Computed values

Task: estimate the HSE12 result for Hf$_{6}$FeSe$_{2}$ in P$\bar{6}$2m, hexagonal.
Answer: atomic volume 18.6 Å3/atom